Computed values

Within r2SCAN meta-GGA, orthorhombic Ag2InGe (Cmcm) is found to have a cell volume per atom of 20 Å3/atom.